Simulation summary

crystal; symmetry; system; theory; remark; result; measured
PbSnSTe; No. 2; I dopant on a Te site (I_Te) (next to 4 Pb and 2 Sn), 1 in 8; BLYP; doubtful: it includes the strain energy of another functional's geometry; ΔE_sub -0.07 eV; -
MoRu6Al5; Immm; (001) surface, 6.3 Å film; LDA; -; DOS within ~0.2 eV of E_F 0.783 states/eV per atom; -
lanthanum copper oxytelluride; No. 129; neutral O vacancy defect (v_O), 32-atom cell; GW (G₀W₀@PBEsol); -; "computed largest eigenvalue gap in the neighborhood of the Fermi level 1.545 eV; computed electronic gap between occupied and empty levels 1.545 eV"; undoped LaCuOTe (ZrCuSiAs type, P4/nmm): band gap 2.3 eV (direct)
LuTeH; No. 187; -; HSE; -; "lattice constant a 3.919 Å; c lattice constant 4.144 Å; density 9.146 g/cm3; average nearest-neighbor distance ⟨d_NN⟩ 2.531 Å; shortest nearest-neighbor distance 2.263 Å"; -